Calculated properties

According to hybrid DFT (HSE06), CsRbScInF6 (space group F-43m) (remark: doubtful: it includes the strain energy of another functional's geometry) has a Cs$_2$ScInF$_6$–Rb$_2$ScInF$_6$ mixing energy (Fm$\bar{3}$m endmembers as reference) of 1.152 meV atom⁻¹.